Computed values

Q: What does transition-state theory on optB88-vdW//r2SCAN+rVV10 give for the reaction CoCp(CO)2 → Co(C5H5)(CO)* + CO* (CoCp(CO)2 = dicarbonyl(cyclopentadienyl)cobalt) at a full inhibitor layer of bis(dimethylamino)dimethylsilane (bound by SiMe2(NMe2)2 → SiC6H17N2* + ½ H2; 1.9 per nm²) on clean Ru(0001) surface (lateral cell area 1.57 nm², under 10 Pa of gas) (remark: not checked against measurements; from a constrained structure, not a true saddle; the inhibitors move aside, over an unknown barrier; the rate leaves out the wait in a deeper state, so may be far too fast; the top may be a constrained point on the way into the layer; with estimated vibrations)?
A: The Arrhenius Ea of the reaction from the adsorbed state at 250 °C is 0.36 eV, the common logarithm of the forward reaction rate coefficient (per second, from the adsorbed state) at 250 °C is 8.6, the log10 of the rate constant of the reverse reaction in s⁻¹ at 250 °C is -6.4 and the log10 of the reaction probability per surface collision at 250 °C is -3.4.

Q: What does transition-state theory on r2SCAN+rVV10 give for the reaction O-H* + Ir(acac)3 → O-Ir(acac)2* + Hacac (Ir(acac)3 = tris(acetylacetonato)iridium) at a full inhibitor layer of (dimethylamino)trimethylsilane (bound by SiMe3(NMe2) + H* → SiC3H9* + C2H7N; 2.8 per nm²), less one molecule per cell, on a-SiO2 with an OH site density of 4.1 sites/nm² (lateral cell area 1.45 nm², under 10 Pa of gas) (remark: not checked against measurements; from a constrained structure, not a true saddle; one patch of a glass that a learned potential made; the slab has a lower form; the top may be a constrained point on the way into the layer; with estimated vibrations)?
A: The Arrhenius Ea of the reaction from the adsorbed state at 250 °C is 1.98 eV, the log10 of the first-order pre-exponential factor for reaction of the adsorbed species in s⁻¹ at 250 °C is 10.5, the common logarithm of the forward reaction rate coefficient (per second, from the adsorbed state) at 250 °C is -8.5, the log10 of the rate constant of the reverse reaction in s⁻¹ at 250 °C is 5.1 and the log10 of the reaction probability per surface collision at 250 °C is -20.8.

Q: What does transition-state theory on optB88-vdW//r2SCAN+rVV10 give for the reaction Hf(OtBu)4 → Hf(OtBu)3* + OtBu* (Hf(OtBu)4 = tetrakis(tert-butoxo)hafnium) at a full inhibitor layer of butanethiol (bound by BuSH → C4H9S* + ½ H2; 6.1 per nm²) on clean Cu(111) surface (lateral cell area 1.48 nm², under 10 Pa of gas) (remark: not checked against measurements; a higher saddle may lie on the way; a surface atom is drawn up, over an unknown barrier; an inhibitor lifts off the surface, over an unknown barrier; an unconfirmed saddle; includes a rearrangement of the surface; the inhibitors move aside, over an unknown barrier; with estimated vibrations)?
A: The Arrhenius Ea of the reaction from the adsorbed state at 250 °C is 2.04 eV, the common logarithm of the forward reaction rate coefficient (per second, from the adsorbed state) at 250 °C is -7.0 and the log10 of the forward rate per site in s⁻¹ at 250 °C, ignoring the reverse reaction is -16.2.

Q: What does transition-state theory on optB88-vdW//r2SCAN+rVV10 give for the reaction Cl* + PH3 → PH2* + HCl on Si(100)-(2×1):Cl with one Cl per dimer atom (lateral cell area 1.18 nm², under 10 Pa of gas) (remark: r2SCAN+rVV10 missed its lab check on sticking probabilities)?
A: The Arrhenius Ea of the reaction from the adsorbed state at 250 °C is 0.93 eV, the common logarithm of the forward reaction rate coefficient (per second, from the adsorbed state) at 250 °C is 1.1, the log10 of the rate constant of the reverse reaction in s⁻¹ at 250 °C is 12.1 and the log10 of the reaction probability per surface collision at 250 °C is -11.4.

Q: What does transition-state theory on HSE06-D3(BJ)//r2SCAN+rVV10 give for the reaction O-H* + Hf(NMe2)4 → O-Hf(NMe2)3* + HNMe2 (Hf(NMe2)4 = tetrakis(dimethylamido)hafnium) at a full inhibitor layer of butylphosphonic acid (bound by BuPO3H2 + OH* → PC4H10O3* + H2O; 3.3 per nm²), less one molecule per cell, on a-HfO2 with an OH site density of 6.7 sites/nm² (lateral cell area 1.19 nm², under 10 Pa of gas) (remark: not checked against measurements; one patch of a glass that a learned potential made; with estimated vibrations)?
A: The Arrhenius Ea of the reaction from the adsorbed state at 250 °C is 0.19 eV, the common logarithm of the forward reaction rate coefficient (per second, from the adsorbed state) at 250 °C is 6.8 and the log10 of the reaction probability per surface collision at 250 °C is -1.8.

Q: What does transition-state theory on rev-vdW-DF2//r2SCAN+rVV10 give for the reaction MoCl5 → MoCl4* + Cl* at a full inhibitor layer of iodoethane (bound by EtI → C2H4* + I* + ½ H2; 2.7 per nm²), less one molecule per cell, on bare W(110) (1.48 nm² cell, gas at 10 Pa) (remark: not checked against measurements; an unconfirmed saddle; the inhibitors move aside, over an unknown barrier; the reference layer relaxed to a lower form; with estimated vibrations)?
A: The Arrhenius Ea of the reaction from the adsorbed state at 400 °C is 0.32 eV, the common logarithm of the forward reaction rate coefficient (per second, from the adsorbed state) at 400 °C is 10.8 and the log10 of the forward rate per site in s⁻¹ at 400 °C, ignoring the reverse reaction is 4.1.

Task: estimate the transition-state theory on optB88-vdW//r2SCAN+rVV10 result for the reaction N-H* + MoO2Cl2 → N-MoO2Cl* + HCl at a full inhibitor layer of phenol (bound by phenol → C6H5O* + H*; 1.7 per nm²), less one molecule per cell, on amorphous Si3N4 with 4.3 NH2 and 4.3 NH per nm² (1.16 nm² cell, gas at 10 Pa) (remark: not checked against measurements; its edge-sharing tetrahedra may be unusually reactive; one patch of a glass that a learned potential made; the slab has a lower form; with estimated vibrations).
Answer: Arrhenius Ea of the reaction from the adsorbed state at 400 °C 0.93 eV, common logarithm of the forward reaction rate coefficient (per second, from the adsorbed state) at 400 °C 6.3 and log10 of the reaction probability per surface collision at 400 °C -1.7

Task: estimate the transition-state theory on rev-vdW-DF2//r2SCAN+rVV10 result for the reaction C6H6N* + H2O → aniline + OH* at a full inhibitor layer of aniline (bound by aniline + OH* → C6H6N* + H2O; 4.5 per nm²) on a-Al2O3 with an OH site density of 7.2 sites/nm² (lateral cell area 1.11 nm², under 10 Pa of gas) (remark: r2SCAN+rVV10 missed its lab check on layers' densities and losses; a higher saddle may lie on the way; one patch of a glass that a learned potential made; the slab has a lower form).
Answer: Arrhenius Ea of the reaction from the adsorbed state at 250 °C 1.13 eV, common logarithm of the forward reaction rate coefficient (per second, from the adsorbed state) at 250 °C 2.2, log10 of the rate constant of the reverse reaction in s⁻¹ at 250 °C 4.4 and log10 of the reaction probability per surface collision at 250 °C -7.4

Q: What does transition-state theory on r2SCAN+rVV10 give for the reaction Mo(PhEt)2 → C16H19Mo* + H* (by C-H scission; Mo(PhEt)2 = bis(ethylbenzene)molybdenum) at a full inhibitor layer of acetic acid (bound by AcOH → C2H3O* + O* + ½ H2; 3.9 per nm²) on clean Mo(110) surface (lateral cell area 1.54 nm², under 10 Pa of gas) (remark: not checked against measurements; with estimated vibrations)?
A: The Arrhenius Ea of the reaction from the adsorbed state at 250 °C is 2.46 eV, the log10 of the first-order pre-exponential factor for reaction of the adsorbed species in s⁻¹ at 250 °C is 12.5, the common logarithm of the forward reaction rate coefficient (per second, from the adsorbed state) at 250 °C is -11.2, the log10 of the rate constant of the reverse reaction in s⁻¹ at 250 °C is 4.5 and the log10 of the reaction probability per surface collision at 250 °C is -18.5.

Task: estimate the transition-state theory on optB88-vdW//r2SCAN+rVV10 result for the reaction InCp → In* + C5H5* (InCp = (cyclopentadienyl)indium) on clean TiN(100) surface (lateral cell area 1.16 nm², under 10 Pa of gas) (remark: r2SCAN+rVV10 missed its lab check on sticking probabilities; a lower path may exist; its electronic state is in doubt).
Answer: Arrhenius Ea of the reaction from the adsorbed state at 250 °C 0.39 eV, common logarithm of the forward reaction rate coefficient (per second, from the adsorbed state) at 250 °C 8.6 and log10 of the forward rate per site in s⁻¹ at 250 °C, ignoring the reverse reaction 3.4